Simulation summary

r2SCAN+rVV10 run on Cu2SbTe2 (No. 194) finished: modulus of elasticity in shear = 17.5 GPa, Young's modulus of elasticity = 46.7 GPa, Poisson ratio = 0.33, mass per unit volume = 7.41 g/cm^3, bulk modulus B = 43.2 GPa, universal elastic anisotropy (A_U) = 1.3
r²SCAN run on Zr4Zn3Al (P4/mmm) finished: density of electronic states at ε_F = 0.58 per eV per atom
r2SCAN+rVV10 run on potassium terbium uranium sulfide (K2Tb2US6) (No. 12) finished: b-axis hole effective mass = 36 m_e
r²SCAN run on SrPtGeSi2 (No. 107) (remark: metallic, and in good metals electrons carry most of the heat) finished: ratio of bulk modulus to shear modulus = 1.91, longitudinal sound velocity v_L = 4.83 km s⁻¹, transverse sound velocity = 2.68 km s⁻¹, v_m = 2.99 km s⁻¹, T_D = 332 K, κ_min = 0.79 W/m·K
r2SCAN+U run on barium neodymium manganese oxide (BaNdMn2O5) (No. 123) finished: 5d-projected local density of states at the Fermi level per eV per barium atom = 0.002, 5d-projected local density of states at the Fermi level per eV per neodymium atom = 0.007, 3d-projected local density of states at the Fermi level per eV per manganese atom = 0.19, 2p-projected local density of states at the Fermi level per eV per oxygen atom = 0.057
r²SCAN run on Y-Ni-Cu compound Y2Ni2Cu (No. 15) finished: L* value = 80, a* = 0.00, CIELAB b* (+ yellow, − blue) = -1, C* = 1
r²SCAN run on Hf-Fe-Ir compound HfFeIr (No. 74) finished: calculated electronic band gap E_g with SOC included = 0.00 eV
r²SCAN run on Ba3P3O10Cl (Pca21) finished: energy separation between the two highest valence bands = 0.00 eV